DFT (PBE) run on Au2Ag3Pd3In2 (space group Pm), Pm order with 29% unlike pairs (remark: doubtful: it includes the strain energy of another functional's geometry) finished: energy difference ΔE with respect to the Pm arrangement having 67% dissimilar-atom pairs = 8.137 meV atom⁻¹